Simulation summary

* Ni2Al3 [P-3m1, #164], Na incorporated on the Al sublattice, most stable of the symmetry-inequivalent sites: r²SCAN Bader charge on Na 0.73 e, μ(Na) 0 μ_B, Ω_rel 7.4 Å3, minimum Na-Ni distance 2.52 Å, minimum Na-Al distance 2.76 Å